| formula | space group | system | method | remark | result |
|---|---|---|---|---|---|
| Li2MgCoF6 | R3, rhombohedral | - | PBEsol | - | B0 78 GPa |
| Sc6FeSe2(10-10) surface | P-62m, hexagonal | slab thickness = 19.0 Å | r2SCAN | - | E_vac − EF 3.13 eV |
| La2PdSi3 | P6/mmm, hexagonal | Pb-for-Si substitution (PbSi), 1/12 substitution | HSE06 | - | DOS within ~0.4 eV of EF 0.350 states/eV per atom |
| Cd2Hg2Se3Te | R3m, rhombohedral | Sb-for-Te substitution (SbTe), 1/4 substitution | vdW-DF2 | doubtful: the moment doesn't fit the electron count, so bands are partly filled on this k-mesh | M_tot per cell 0.632 μ_B; highest spin magnetic moment among all atomic sites 0.120 μ_B |
| RbNaPb2As2 | Cm, monoclinic | - | PET-MAD-S 1.6 (machine-learned potential) | - | atomic volume 31.8 Å3/atom |
| In4GaAs2Sb3(100) surface | I-4m2, tetragonal | slab thickness = 8.9 Å | HSE06 | - | calculated smallest direct gap 1.029 eV |
| La3Cu2 | I4/mmm | (101) surface, 10.7 Å film | r2SCAN | - | surface formation energy 1.01 J m-2 |
| Cd3ZnSTe3 | R3m | (11-20) surface, 6.6 Å film | HSE06 | - | conduction band minimum below the vacuum level 3.54 eV |